First-principles data

[PET-OMAD-S (machine-learned potential)] Ta₃BrCl₇, sheet (remark: doubtful: the cell and its end members may not have kept one structure): mixing enthalpy ΔH_mix with respect to Ta₃Br₈ and Ta₃Cl₈ in the same 2D structure = -0.175 meV per atom